DFT results

* Rh(acac)(CO)2 adsorbed on Rh(111) precovered with 7.6 CO per nm², 1.57 nm² cell, acac: acetylacetonate: rev-vdW-DF2 shortest bond from adsorbate Rh to surface Rh 2.60 Å, d_min(C–Rh), adsorbate C to surface Rh 1.94 Å, maximum C-C bond length within the adsorbate 1.50 Å, longest Rh–O bond in the adsorbed species 2.02 Å, longest C–O bond in the adsorbed species 1.29 Å, longest Rh–C bond in the adsorbed species 2.08 Å